[r²SCAN] Ga3-coordinated O that takes the place of an N dangling-bond atom near the interface of HfO2 deposited on GaN(0001), 1.3 Å into the GaN from its (000-1) nitrogen-face interface with HfO2 (interface 2) (remark: one site in one model; shallow levels aren't counted): stable charge from the valence band maximum to the conduction band minimum of GaN = 0.00 e